Computed values

Within AM05, cubic intermetallic Li2PdAl (F-43m, no. 216) is found to have a near-Fermi-level density of states (DOS, window half-width ≈ 0.2 eV) of 0.365 states/eV per atom, a ⟨vF⟩ of 8.591 10⁵ m/s, an isotropic shear modulus μ (Hill approximation) of 33.41 GPa, a Young's modulus E in the Hill approximation of 87.07 GPa, a second-order elastic constant C11 of 95.19 GPa and a second-order elastic constant C12 of 62.91 GPa.

orthorhombic Lu2ZnSi2 (lutetium zinc silicide) (Immm, no. 71) was studied in AM05, where its near-Fermi-level density of states (DOS, window half-width ≈ 0.2 eV) equals 0.583 states/eV per atom.